Computed values

Calculations on a Ruddlesden-Popper Sr$_5$Ti$_4$O$_{13}$ supercell (2 f.u.) in which Zr replaces 1 of the Ti atoms (fully relaxed, space group C2) with r²SCAN+rVV10 (remark: not checked against measurements) yield a max. O displacement from ideal site of 0.41 Å.